Compound & Space group & Case & Functional & Remark & Surface energy [J/m²] & expt. \\
\hline
magnesium ditelluride (MgTe$_2$) & No. 58 & (010) facet, t$_{film}$ = 17.6 Å & PBEsol & - & 0.36 & - \\
ordered AlP$_{0.5}$As$_{0.5}$(11$\bar{2}$0) & No. 187 & t$_{film}$ = 9.1 Å & PET-OMAD-S (machine-learned potential) & - & 0.47 & - \\
rock-salt indium(III) arsenide(110) & - & t$_{film}$ = 12.0 Å & r2SCAN & - & 0.59 & InAs (F-43m): surface energy 0.43 J/m² (single crystal, (110) face, indentation) \\
Ti3Rh & Cmcm & (001) surface, 8.8 Å film & rev-vdW-DF2 & doubtful: it includes the strain energy of another functional's geometry & 2.23 & - \\
cadmium metastannate (CdSnO$_3$) & No. 161 & (11$\bar{2}$0) facet, t$_{film}$ = 8.3 Å & MACE-MPA-0 (machine-learned potential) & - & 1.04 & - \\
In$_2$RhIr(110) & No. 225 & t$_{film}$ = 11.3 Å & PBEsol & - & 1.25 & - \\
ZnCd$_3$S$_3$Se(010) & No. 8 & t$_{film}$ = 6.1 Å & r2SCAN & - & 0.41 & - \\
Ga$_2$Mg(0001) & No. 194 & t$_{film}$ = 3.4 Å & HISS & doubtful: it includes the strain energy of another functional's geometry & 1.63 & - \\